Crystal	Symmetry	System	Theory	Remark	Result
Si3N4	P63/m	β-Si3N4-type structure, in tension along [10-11], other stresses relaxed	DFT-r2SCAN	on a k-mesh that may miss the band edges	computed band gap (at 25% tensile strain) 1.61 eV; computed band gap (at 26.2% tensile strain) 1.36 eV; computed band gap (at 27.5% tensile strain) 1.06 eV
the Σ17 (334)[1-10] symmetric tilt grain boundary in rock-salt MgO	-	-	DFT-HSE06	from thin grains and few k-points, so it can be tenths of an eV off	computed band gap 5.11 eV; highest occupied level relative to the bulk valence band maximum 0.48 eV; lowest empty level relative to the bulk conduction band minimum -0.96 eV
free-standing monolayer PdS2 (pentagonal)	-	-	r2SCAN+rVV10	-	computed band gap 1.44 eV
boron nitride	#216	in shear on (111) along [11-2], other stresses relaxed	HSE06 on r2SCAN geometries	on a coarse k-mesh that may miss the band edges	band gap (at r2SCAN's highest stress) 1.99 eV
Σ37 (743)[-111] symmetric tilt grain boundary in diamond-cubic Si	-	-	DFT-HSE06	from thin grains and few k-points, so it can be tenths of an eV off; may depend on the cell's size	computed band gap 1.40 eV; highest occupied level relative to the bulk valence band maximum -0.10 eV; lowest empty level relative to the bulk conduction band minimum 0.16 eV
carborundum	#186	4H polytype, in hydrostatic tension	DFT-r2SCAN	on a coarse k-mesh that may miss the band edges	band gap (at r2SCAN's highest stress) 1.59 eV
hafnium(IV) oxide	#14	decohesion between adjacent (-111) planes, baddeleyite structure, axes a < b < c, β = 100°, cut between atomic planes 0.67 Å apart, with O outermost on both sides	DFT-r2SCAN	on a k-mesh that may miss the band edges	computed band gap (at a rigid opening of 0.15 Å) 4.48 eV; computed band gap (at a rigid opening of 0.3 Å) 4.36 eV; computed band gap (at a rigid opening of 0.4 Å) 4.27 eV; computed band gap (at a rigid opening of 0.45 Å) 4.23 eV; computed band gap (at a rigid opening of 0.6 Å) 4.10 eV; computed band gap (at a rigid opening of 0.8 Å) 3.95 eV
gallium mononitride	#186	wurtzite structure, in tension along [2-1-10], other stresses relaxed	DFT-r2SCAN	on a k-mesh that may miss the band edges	computed band gap (at 26.4% tensile strain) 1.01 eV; computed band gap (at 27.5% tensile strain) 0.98 eV
the (111)[1-10] symmetric tilt grain boundary in rutile TiO2	-	-	DFT-r2SCAN	from thin grains and few k-points, so it can be tenths of an eV off; the two grains' band edges are offset, which narrows the gap; may depend on the cell's size	computed band gap 2.15 eV
free-standing monolayer 2H-WTe2	-	-	dielectric-dependent range-separated hybrid r2SCAN	-	computed band gap 1.90 eV
aluminium nitride	#186	ordered Si-for-N substitution (1 per 8 N sites), wurtzite structure, neutral Al8N7Si cell of symmetry P3m1, in shear on (10-10) along [-12-10], other stresses relaxed	DFT-r2SCAN	on a k-mesh that may miss the band edges	computed band gap (from the highest filled to the lowest empty level, so zero if the guest adds carriers, at 17.5% shear strain) 0.00 eV; computed band gap (from the highest filled to the lowest empty level, so zero if the guest adds carriers, at 21% shear strain) 0.00 eV; computed band gap (from the highest filled to the lowest empty level, so zero if the guest adds carriers, at 24.5% shear strain) 0.00 eV; computed band gap (from the highest filled to the lowest empty level, so zero if the guest adds carriers, at 26.6% shear strain) 0.00 eV; computed band gap (from the highest filled to the lowest empty level, so zero if the guest adds carriers, at 27.4% shear strain) 0.00 eV; computed band gap (from the highest filled to the lowest empty level, so zero if the guest adds carriers, at 28% shear strain) 0.00 eV
free-standing monolayer GaTe	-	-	dielectric-dependent range-separated hybrid r2SCAN	-	computed band gap 2.83 eV
Σ7 (321)[-111] symmetric tilt grain boundary in diamond-cubic C	-	-	DFT-HSE06	from thin grains and few k-points, so it can be tenths of an eV off; the cell has a built-in field	computed band gap 5.11 eV; highest occupied level relative to the bulk valence band maximum -0.14 eV; lowest empty level relative to the bulk conduction band minimum -0.39 eV
boron monoarsenide	#216	in tension along [110], other stresses relaxed	DFT-r2SCAN	on a k-mesh that may miss the band edges	computed band gap (at 27.5% tensile strain) 0.00 eV; computed band gap (at 30% tensile strain) 0.00 eV
lithium metatantalate	#161	LiNbO3-type structure, in hydrostatic tension	HSE06 on r2SCAN geometries	on a coarse k-mesh that may miss the band edges	band gap (at r2SCAN's highest stress) 5.05 eV
germanium	#227	in biaxial tension in (111), equal strains in the plane, free along its normal	HSE06 on r2SCAN geometries	on a coarse k-mesh that may miss the band edges	band gap (at r2SCAN's highest stress) 0.00 eV